AgBS2, (100) film, about 13 Å thick (on the ordered crystal's own axes), with Se for the outermost S
functional: hybrid DFT (HSE06)
theoretical lowest direct band-gap energy E_dir: 2.316 eV

rhombohedral intermetallic Sr2RhZn [R3m, #160], (11-20) surface plane, thickness t = 8.6 Å
functional: DFT (PBEsol)
remark: doubtful
DOS near EF (about ±0.2 eV): 0.670 states/eV per atom